Calculated properties

1. bare Si(111), with adatoms and rest atoms (2×2), one impact of a neutral 50 eV Ar atom, incident along the normal, on a line that passes 1.28 Å from Si 1.3 Å below the top and 1.35 Å from Si 1.8 Å below the top, slab at 0 K, at the moment of the greatest force on the projectile: r2SCAN molecular dynamics (remark: one trajectory, not a mean) force on the projectile 28.3 eV/Å, distance from the projectile to the nearest Si atom 1.60 Å, depth of the projectile (below the host's highest atom, negative above it) 0.70 Å, kinetic energy of the projectile 32.05 eV
2. F-exchanged β-Si3N4(0001) (6.0 NH2 and 6.0 NH per nm², 4.0 NH2→F exchanges per nm²), one impact of a neutral 50 eV Ar atom, incident along the normal, on a line that passes 1.43 Å from F 0.2 Å below the top and 1.64 Å from H 0.8 Å below the top, slab at 0 K, at the moment of the greatest force on the projectile: r2SCAN molecular dynamics (remark: one trajectory, not a mean) force on the projectile 42.7 eV/Å, distance from the projectile to the nearest N atom 1.57 Å, depth of the projectile (below the host's highest atom, negative above it) 0.49 Å, kinetic energy of the projectile 16.15 eV
3. bare monoclinic HfO2(-111) slab, one impact of a neutral 25 eV Ar atom, incident at 75° from the normal, on a line that passes 1.67 Å from Hf 0.9 Å below the top and 1.94 Å from O 0.4 Å below the top, slab at 0 K, at the moment of the greatest force on the projectile: r2SCAN molecular dynamics (remark: one trajectory, not a mean) force on the projectile 11.9 eV/Å, distance from the projectile to the nearest Hf atom 2.10 Å, depth of the projectile (below the host's highest atom, negative above it) -1.05 Å
4. clean TiN(100), one impact of a neutral 35 eV Ar atom, incident along the normal, aimed at a point 0.1 Å from the highest atom, which is N, on a line that passes 0.10 Å from N at the top and 0.10 Å from Ti 2.2 Å below the top, slab at 0 K, at the moment of the greatest force on the projectile: r2SCAN molecular dynamics (remark: one trajectory, not a mean) force on the projectile 23.2 eV/Å, distance from the projectile to the nearest N atom 1.56 Å, depth of the projectile (below the host's highest atom, negative above it) -0.78 Å, kinetic energy of the projectile 9.80 eV
5. half-monolayer O on Mo(110), (2×1) structure with O in threefold-coordinated hollow sites, one impact of a neutral 25 eV Xe atom, incident along the normal, on a line that passes 0.97 Å from Mo 0.1 Å below the top and 1.70 Å from Mo at the top, slab at 0 K, at the moment of the greatest force on the projectile: r2SCAN molecular dynamics (remark: one trajectory, not a mean) force on the projectile 33.0 eV/Å, distance from the projectile to the nearest Mo atom 1.96 Å, depth of the projectile (below the host's highest atom, negative above it) -1.45 Å, kinetic energy of the projectile 10.87 eV
6. SiO2 α-cristobalite (101) surface with 4.9 Si–H/nm², one impact of a neutral 25 eV Ar atom, incident along the normal, aimed at a point 0.1 Å from the highest Si atom, on a line that passes 0.68 Å from H 1.3 Å above the top and 0.10 Å from Si at the top, slab at 0 K, at the moment of the greatest force on the projectile: r2SCAN molecular dynamics (remark: one trajectory, not a mean) force on the projectile 35.0 eV/Å, distance from the projectile to the nearest Si atom 1.56 Å, depth of the projectile (below the host's highest atom, negative above it) -1.20 Å
7. single free-standing layer of hexagonal BN, one impact of a neutral 50 eV Ar atom, incident along the normal, aimed at a point 0.1 Å from the highest B atom, on a line that passes 0.10 Å from B at the top and 1.38 Å from N at the top, slab at 0 K, at the moment of the greatest force on the projectile: r2SCAN molecular dynamics (remark: one trajectory, not a mean) force on the projectile 66.4 eV/Å, distance from the projectile to the nearest B atom 1.22 Å, depth of the projectile (below the host's highest atom, negative above it) -1.04 Å, kinetic energy of the projectile 21.35 eV
8. clean MgO(100), one impact of a neutral 50 eV Ar atom, incident along the normal, aimed at a point 0.1 Å from the highest Mg atom, on a line that passes 0.10 Å from Mg at the top and 0.09 Å from O 2.1 Å below the top, slab at 0 K, at the moment of the greatest force on the projectile: r2SCAN molecular dynamics (remark: one trajectory, not a mean) force on the projectile 80.4 eV/Å, distance from the projectile to the nearest Mg atom 1.35 Å, depth of the projectile (below the host's highest atom, negative above it) -1.08 Å, kinetic energy of the projectile 15.59 eV